[HSE06 hybrid DFT] SrCa2Te3 [#71], (010) surface, 16.1 Å film: E_vac − E_CBM = 2.52 eV
[HSEsol] ordered Zr0.5Ti1.5Ge [#107], (100) surface, 7.4 Å film (remark: doubtful: it includes the strain energy of another functional's geometry): specific surface energy = 2.37 J/m^2
[DFT (PBEsol)] Ge7S3Se2Te2 [#1]: a-axis length = 4.059 Å, b-axis length = 8.833 Å, unit cell dimension c = 9.647 Å
[HSE06 hybrid DFT] Cr5Te4Se4 [#12], Te-site Br (Br_{Te}), 1 in 8: average DOS within approximately ±0.4 eV of the Fermi level = 0.196 states/eV per atom, degree of spin polarisation around EF = 46.60 %, net magnetic moment of the simulation cell (spin only) = 29.32 μ_B, largest on-site spin moment = 3.412 μ_B
[HSE06 hybrid DFT] ZrTi5C6 [#164], C-site N (N_{C}) (site 1 of 3), 1 in 24: average DOS within approximately ±0.4 eV of the Fermi level = 0.110 states/eV per atom
[HSE06 hybrid DFT] FePt2Ni6 [#12], (001) surface, 14.4 Å film (remark: doubtful: the cells may be in different spin or electronic states, so their differences needn't come from the stated change): net spin moment = 1.02 μB per atom
[BEEF-vdW] Ga4N3P, (11-20) surface slab, about 8 Å thick (on the ordered crystal's own axes), with As for the outermost P: VBM depth below vacuum = 5.07 eV
[r2SCAN+rVV10] MgY2N [#194]: average DOS within approximately ±0.4 eV of the Fermi level = 0.823 states/eV per atom
[DFT (PBEsol)] Ge2O3, O-site S (S_{O}) in a sheet, 1 in 18 (remark: doubtful): VBM depth below vacuum = 5.85 eV
[r2SCAN-L] NbV4In [F-43m]: average DOS within approximately ±0.4 eV of the Fermi level = 1.241 states/eV per atom
[r2SCAN-L] TiCu2Al [#225], Al-site Au (Au_{Al}), 1 in 8: average DOS within approximately ±0.4 eV of the Fermi level = 0.397 states/eV per atom
[SCAN+rVV10] Ba4ZnAl [#123], neutral Ar interstitial (Ar_{i}), 24-atom cell: average DOS within approximately ±0.4 eV of the Fermi level = 0.846 states/eV per atom